Compound, Symmetry, Theory, Result
Th2Se5, Pbcn, r²SCAN, nearest neighbours (Se–Se) 2.49 Å; nearest neighbours (Th–Se) 3.02 Å
La5Al2Se2, Cmce, r2SCAN+rVV10, nearest neighbours (Al–Al) 2.66 Å; nearest neighbours (La–Se) 3.07 Å
ErTmW2N6, C2/c, r²SCAN, nearest neighbours (W–N) 1.78 Å; nearest neighbours (Tm–N) 2.25 Å; nearest neighbours (Er–N) 2.29 Å
TiNbVSn, F-43m, r²SCAN, nearest neighbours (Nb–V) 2.82 Å; nearest neighbours (Ti–Nb) 2.82 Å; nearest neighbours (V–Sn) 2.82 Å
AgZn2InTe4, I-42m, r2SCAN+rVV10, nearest neighbours (Zn–Te) 2.65 Å; nearest neighbours (Ag–Te) 2.75 Å; nearest neighbours (In–Te) 2.79 Å
MgAg4, I4/m, r²SCAN, nearest neighbours (Ag–Ag) 2.90 Å; nearest neighbours (Mg–Ag) 2.91 Å
Ba4CaZr5O15, P4/mmm, r²SCAN, nearest neighbours (Zr–O) 2.03 Å; nearest neighbours (Ca–O) 2.88 Å; nearest neighbours (Ba–O) 2.96 Å
Cs3Mg2Br5Cl2, I4/mmm, r2SCAN+rVV10, nearest neighbours (Mg–Cl) 2.45 Å; nearest neighbours (Mg–Br) 2.67 Å; nearest neighbours (Cs–Cl) 3.43 Å; nearest neighbours (Cs–Br) 3.63 Å